- Rb3MnSc2Se6 (space group C2/m): r2SCAN+rVV10 net magnetization 0.0 μ_B/atom
- Er2Pd2Pb (space group P4/mbm): r2SCAN C11 140 GPa, C12 72.9 GPa, C13 75.5 GPa, C33 125 GPa, C44 35.5 GPa, C66 32.8 GPa